crystal & symmetry & system & theory & result \\
\hline
BaNi2Al9 & P6/mmm & Fe substituting for Al (2-fold site), 1 in 18 & DFT (PBEsol) & energy of substitution 0.68 eV \\
CaIrSn & - & film, in (100) orientation,, about 11 Å thick (on the ordered crystal's own axes) & DFT (r2SCAN) & average DOS within approximately ±0.2 eV of the Fermi level 0.508 states/eV per atom \\
trirutile-type MgBi2O6 (001) surface & - & 14.7 Å film & DFT (r2SCAN) & γ_surf 1.70 J/m² \\
HfNi2Te3 & C2/m & (001) surface, 7.1 Å film & DFT (r2SCAN) & work function 4.77 eV \\
HfZrNi2GaSb & Fdd2, no. 43 & - & DFT (PBEsol) & average volume per atom 17.5 A^3/atom \\
La3Ga4 & Immm & - & DFT (r2SCAN) & lattice parameter a 4.256 Å; lattice parameter b 4.538 Å; lattice parameter c 19.10 Å; density ρ 6.265 g/cm3; mean nearest-neighbour (NN) spacing 2.832 Å; average distance between Ga and its 2 nearest neighbours 2.536 Å \\
Ag14GaSn & Amm2 & neutral Ag vacancy (site 5 of 7), 32-atom cell & hybrid DFT (HSE06) & average DOS within approximately ±0.4 eV of the Fermi level 0.261 states/eV per atom \\
TaRh2Al (110) surface & P4/mmm, no. 123 & 10.2 Å film & PET-OMAD-S (machine-learned potential) & γ_surf 2.42 J/m² \\